{"formula": "MnAlSn", "sg": "I4mm", "xc": "r²SCAN", "remark": "doubtful", "m_h* (harmonic average over directions) [mₑ]": 1.688}